DFT results

Compound & Space group & Case & Method & Remark & μe ∥ c in a uniaxial crystal [cm²/(V s)] \\
\hline
PtS2 & P-3m1 & carriers: electrons & PBEsol, with HSE06's band energies & not converged & 350 \\
BeAlPTe & R3m & carriers: electrons & PBEsol, with HSE06's band energies & not converged & 460 \\